Computed values

When the (210) surface of ZnS2 in Pa-3 (ending in half a plane of Zn over S, from the bulk band edges) is calculated with DFT-r2SCAN, the electron affinity χ is 3.72 eV.
When a (100)-oriented surface of BiCuSe$_{2}$ in #62 (Se termination above Se and Bi, from the bulk band edges) is calculated with r2SCAN+rVV10, the electron affinity χ is 3.90 eV.
We ran DFT-HSE06 on a (001)-oriented surface of Hf$_{2}$NiRuSb$_{2}$ in #122 (Hf$_{2}$Sb$_{2}$ termination above NiRu, from the bulk band edges) and found that its electron affinity χ is 3.20 eV.
We ran DFT-HSE06 on the (101) surface of Gd2NiO4 in I4/mmm (ending in O over Gd, from the bulk band edges) and found that its electron affinity χ is 1.74 eV.
When a (110)-oriented surface of TiFeRhAl in #216 (TiFeRhAl termination above TiFeRhAl, from the bulk band edges) is calculated with DFT-r2SCAN, the electron affinity χ is 4.06 eV.
We ran DFT-r2SCAN on the (100) surface of Gd2NCl3 in Pbcn (ending in Cl over Gd, from the bulk band edges) and found that its electron affinity χ is 3.37 eV.
We ran DFT-r2SCAN on a (103)-oriented surface of Th$_{2}$N$_{2}$Te in #139 (N termination above Th$_{2}$Te, from the bulk band edges) and found that its electron affinity χ is 2.31 eV.
We ran DFT-HSE06 on a (011)-oriented surface of SrTi$_{4}$O$_{8}$ in #2 (a half-occupied layer of O termination above a half-occupied layer of O and Ti, from the bulk band edges) and found that its electron affinity χ is 4.09 eV.
We ran DFT-HSE06 on a (100)-oriented surface of Mg$_{7}$NiO$_{8}$ in #123 (Mg$_{4}$O$_{4}$ termination above Mg$_{3}$NiO$_{4}$, from the bulk band edges) and found that its electron affinity χ is 0.35 eV.
We ran DFT-HSE06 on a (11$\bar{2}$0)-oriented surface of alpha-AgGaO$_{2}$ (AgGaO$_{2}$ termination above AgGaO$_{2}$, from the bulk band edges) and found that its electron affinity χ is 3.96 eV.
When the (110) surface of SrZrO3 in Cmcm (ending in 2 O over O, from the bulk band edges) is calculated with DFT-r2SCAN, the electron affinity χ is 2.23 eV.
When the (100) surface of K2NaTlO3 in P21/c (ending in K over Na, from the bulk band edges) is calculated with DFT-HSE06, the electron affinity χ is 1.38 eV.
We ran DFT-r2SCAN on a (131)-oriented surface of Mg$_{3}$Hf$_{2}$ZrN$_{6}$ in #12 (Mg$_{3}$Hf$_{2}$ZrN$_{6}$ termination above Mg$_{3}$Hf$_{2}$ZrN$_{6}$, from the bulk band edges) and found that its electron affinity χ is 2.81 eV.
We ran DFT-HSE06 on a (10$\bar{1}$1)-oriented surface of CaAl2Si2-type BaCd$_{2}$As$_{2}$ (Cd termination above As, from the bulk band edges) and found that its electron affinity χ is 2.91 eV.
We ran DFT-r2SCAN on the (130) surface of K2SbF5 in Cmcm (ending in 2 F over KSb, from the bulk band edges) and found that its electron affinity χ is 1.05 eV.
We ran DFT-r2SCAN on a (110)-oriented surface of Ca$_{3}$Ga$_{4}$O$_{9}$ in #35 (a half-occupied layer of O termination above Ga, from the bulk band edges) and found that its electron affinity χ is 3.44 eV.
When a (101)-oriented surface of Ta$_{2}$Co$_{2}$AlSb in #122 (Co termination above TaSb, Co and TaAl, from the bulk band edges) is calculated with DFT-r2SCAN, the electron affinity χ is 3.40 eV.
We ran DFT-r2SCAN on a (001)-oriented surface of BeSiAsP in #9 (a half-occupied layer of BeSi termination above AsP, from the bulk band edges) and found that its electron affinity χ is 3.66 eV.
We ran r2SCAN+rVV10 on a (001)-oriented surface of BiInTe in #62 (Te termination above Bi, In and Te, from the bulk band edges) and found that its electron affinity χ is 4.27 eV.
We ran DFT-r2SCAN on a (10$\bar{1}$4)-oriented surface of DyZnPO in #166 (ZnO termination above P, from the bulk band edges) (remark: 4f levels left out) and found that its electron affinity χ is 2.76 eV.
When a (110)-oriented surface of MnCrO$_{4}$ in #63 (O termination above Cr and 2 O, from the bulk band edges) is calculated with r2SCAN+U, the electron affinity χ is 7.12 eV.
When a (010)-oriented surface of double perovskite La$_{2}$MgTiO$_{6}$ (2 O termination above La, from the bulk band edges) is calculated with DFT-r2SCAN, the electron affinity χ is 2.78 eV.
We ran DFT-HSE06 on a (11$\bar{1}$)-oriented surface of AgTiO(AsO$_{4}$) in #15 (Ag termination above O, from the bulk band edges) and found that its electron affinity χ is 4.66 eV.
We ran DFT-HSE06 on a (101)-oriented surface of Ba$_{8}$Al$_{10}$O$_{5}$(BO$_{3}$)$_{12}$ in #2 (2 Al (out of Al$_{2}$O$_{3}$B$_{3}$) termination above 2 O (out of O$_{3}$B), 2 O, OB (out of O$_{3}$B), O$_{3}$B$_{3}$ (out of Al$_{2}$O$_{3}$B$_{3}$) and O, from the bulk band edges) and found that its electron affinity χ is 1.75 eV.